Calculated properties

Ag2MgGd [Fm-3m] was studied in PBEsol, where its f → unoccupied band transition energy within Hubbard-I equals 7.8 eV.
CeB2C2 [P4/mbm] was studied in PBEsol, where its f → unoccupied band transition energy within Hubbard-I equals 1.8 eV.
Within PBEsol, CuIrEu [Imma] is found to have a f → unoccupied band transition energy within Hubbard-I of 6.1 eV.
PuSBr [Pmmn] was studied in PBEsol, where its f → unoccupied band transition energy within Hubbard-I equals 3.2 eV.
Ga2Hg2Sm [I4/mmm] was studied in PBEsol, where its f → unoccupied band transition energy within Hubbard-I equals 6.3 eV.
Ru2Mg11Tb3 [P4/mmm] was studied in PBEsol, where its f → unoccupied band transition energy within Hubbard-I equals 2.0 eV.
La2EuO3I3 [Pmmn] was studied in PBEsol, where its f → unoccupied band transition energy within Hubbard-I equals 8.5 eV.
Within PBEsol, EuTe [F-43m] is found to have a f → unoccupied band transition energy within Hubbard-I of 2.2 eV.
Zn2MgSm [Fm-3m] was studied in PBEsol, where its f → unoccupied band transition energy within Hubbard-I equals 5.3 eV.
Bi2AuPr [P4/nmm] was studied in PBEsol, where its f → unoccupied band transition energy within Hubbard-I equals 4.3 eV.
Ta2Ce3N6 [I4/mmm] was studied in PBEsol, where its f → unoccupied band transition energy within Hubbard-I equals 2.4 eV.
EuO3H3 [P21/m] was studied in PBEsol, where its f → unoccupied band transition energy within Hubbard-I equals 8.0 eV.
Within PBEsol, BeYbGe [P4/nmm] is found to have a f → unoccupied band transition energy within Hubbard-I of 0.0 eV.
Within PBEsol, ZrSm3Sb5 [P63/mcm] is found to have a f → unoccupied band transition energy within Hubbard-I of 6.1 eV.
Within PBEsol, CeYSc2O6 [Pmn21] is found to have a f → unoccupied band transition energy within Hubbard-I of 3.6 eV.
Within PBEsol, U3Sb2As3 [P21/m] is found to have a f → unoccupied band transition energy within Hubbard-I of 3.8 eV.